| Compound | Symmetry | Functional | Mean interband ε2 from 800 to 2500 nm |
|---|---|---|---|
| Ba2RhZn4 | I4/mmm | r2SCAN | 16 |